compound; space group; case; functional; remark; result
RhSi; Pnma; dissolved Ni, rich limits set by the pure elements or spontaneous vacancies, ignoring other compounds; r2SCAN; this method missed its lab check; "Q (V_Rh mechanism, equilibrium, Rh-rich, from the most stable site) 5.60 eV; activation energy for Si-vacancy-mediated diffusion at equilibrium under Rh-rich conditions, referenced to the most stable site 1.91 eV; activation energy for Rh-vacancy-mediated diffusion at equilibrium under Si-rich conditions, referenced to the most stable site 3.91 eV; Q (V_Si mechanism, equilibrium, Si-rich, from the most stable site) 6.98 eV"
rhodium aluminide; Pm-3m; K in solid solution, Δμ_i ≤ 0 and vacancy E_f ≥ 0 as the only bounds on the rich limits, no limits from other compounds; PBEsol on r2SCAN geometries; "the same calculation in r2SCAN missed its lab check; may not be converged with the cell's size; this route is in doubt"; "Q (V_Rh mechanism, equilibrium, Rh-rich, from the most stable site) 8.58 eV; activation energy for Rh-vacancy-mediated diffusion at equilibrium under Al-rich conditions, referenced to the most stable site 3.09 eV"